Simulation summary

DFT-LDA predicts that VMo in Pm-3m, no. 221 (1 + 1 superlattice) has a density of states within about 0.4 eV of the Fermi energy of 0.765 states/eV per atom, a modulus of rigidity (Hill average) of 81.87 GPa, an isotropic Young's modulus in the Voigt–Reuss–Hill (VRH) scheme of 222.2 GPa, an orientationally averaged unscreened plasma frequency of 8.281 eV, a bulk resistivity × MFP, directional mean of 5.761 10⁻¹⁶ Ω m² and a VRH Poisson's ratio of 0.357.